First-principles data

crystal, space group, case, functional, remark, result
m-hafnium dioxide, -, Sc–In complex (Sc_Hf–In_Hf), HSE06 hybrid DFT, the host may rearrange around In_Hf–Sc_Hf(+1); the host may rearrange around In_Hf(+1); the host may rearrange around Sc_Hf(+1), Eb for Fermi level at the host's own trapped hole's level (positive means attraction) 0.06 eV
B13C2, R-3m, dilute Al solute, r2SCAN meta-GGA, it replaces C, solution enthalpy at the solid solubility limit -0.38 eV; ΔV -0.8 Å³ per solute atom
MgRuSn₄, #140, "neutral missing Ru atom (V_Ru), under ruthenium-rich conditions", r2SCAN meta-GGA, -, E_f (unrelaxed) 2.70 eV; net magnetic moment change Δμ 0.0 Bohr magnetons
Ba₂YRu₀.₇₅Ir₀.₂₅O₆, #225, random substitutional alloy, r2SCAN meta-GGA, -, alloy mixing energy E_mix 0.7 meV/atom; regular solution parameter Ω 0.037 eV per shared site; volumetric mass density 6.65 g/cm³; volume in excess of the Vegard's law prediction -0.1 %
hafnium indium carbide MAX phase, -, -, r2SCAN meta-GGA, -, formation energy per atom -0.82 eV/atom
AgHg₂BS₄(010) surface, #31, "2 S termination above 2 Hg, from the bulk band edges", r2SCAN meta-GGA, -, ionization potential (IP) 5.96 eV
Ge₂TeSe, #160, "Se on the Ge site (Se_Ge), 3a site at (0, 0, 0.17)", r2SCAN+rVV10 with HSE06 band edges, further charges may be stable, ε(0/2-) − Ev 0.07 eV; Ec − ε(0/2-) 0.38 eV; ε(2-/4-) − Ev 0.28 eV; Ec − ε(2-/4-) 0.17 eV
Ba₂BiInS₅(010) surface, #36, "S termination above S, from the bulk band edges", r2SCAN+rVV10, -, ionization potential (IP) 6.09 eV
MgInAlTe4, I-4, "Mg on In's site, in the growth that favours it most", r2SCAN+rVV10 with HSE06 band edges, further charges may be stable, formation energy at the VBM for charge state 0 0.95 eV; formation energy at the VBM for charge state -1 1.41 eV
La₂AgP₂O, #12, O-site Cl (Cl_O), HSE06 hybrid DFT, further charges may be stable, ε(+/0) − Ev 0.58 eV; Ec − ε(+/0) 0.00 eV
AgScSnS₄(001) surface, #74, "Ag termination above 2 S, from the bulk band edges", r2SCAN meta-GGA, -, ionization potential (IP) 5.57 eV
indium gallium zinc oxide (InGaZnO₄), #10, "N–Mg complex (N_O–Mg_Zn), ordered arrangement of the alloy atoms", PBE0, Mg_Zn–N_O(+4) has rearranged away from the named sites; Mg_Zn–N_O(+4) may not be converged, ε(4+/0) − Ev 1.30 eV
Mn₃CrO₆(011̄2) surface, #148, "O termination above O and Mn, from the bulk band edges", HSE06 hybrid DFT, -, electron affinity 4.25 eV
delafossite copper(I) aluminate, #166, interstitial O (Oᵢ), r2SCAN with HSE06 band edges, -, ε(+/0) − Ev 0.87 eV; Ec − ε(+/0) 2.62 eV; ε(0/-) − Ev 2.08 eV; Ec − ε(0/-) 1.40 eV; ε(-/2-) − Ev 2.62 eV; Ec − ε(-/2-) 0.86 eV
BN, -, "Ca migration by the interstitial mechanism, zinc-blende, charge +2", CCSD(T) embedded in RPA+, "In r2SCAN a form with the displaced host atom further from the guest, or the host further rearranged, lies up to 0.3 eV below the lowest compact form; this method missed its lab check", 3D migration barrier 2.17 eV
CaLa₂Cu₂O₆(101) surface, #139, "CuO termination above O, from the bulk band edges", r2SCAN meta-GGA, -, electron affinity 3.57 eV